{"compound": "CaAl4O7", "space_group": "C2/c", "system": "C substituting for O (site 1 of 4), 1 in 28", "method": "SevenNet-l3i5 (machine-learned potential)", "substitution energy [eV]": 8.68}